Calculated properties

compound  space group  case  theory  lattice constant a [Å]  lattice constant c [Å]  mean distance from the doped site to its 6 nearest neighbours [Å]  change in volume per atom [%]
Ti2AlC MAX phase  No. 194  substitutional sulfur on the carbon site, on 1 of 8 sublattice sites  r²SCAN  3.085  13.73  2.265  2.047